formula & case & theory & remark & E_seg at the most favorable segregation site, relative to a substitutional site in bulk W (negative if bound) [eV] \\
\hline
Ta segregated at the Σ5 (310)[001] symmetric tilt grain boundary in bcc W & one solute atom per 0.79 nm² & PBEsol & the same calculation in r2SCAN missed its lab check & -0.12 \\